Simulation summary

Q: What does r2SCAN+rVV10 give for O/Ta(110) with 26.1 O atoms nm⁻² adsorbed on the originally clean surface (0.92 nm² supercell) (remark: a rebuilt layer, which a real surface needn't reach; from a provisional projection)?
A: The average per-bond O–Ta ICOHP of introduced oxygen (coordinated by 4 Ta, at least one exceeding its height by more than 0.6 Å) is -3.82 eV and the mean ICOBI bond order of O–Ta bonds for an added O atom bound to 4 Ta with at least one of them over 0.6 Å higher than itself is 0.45.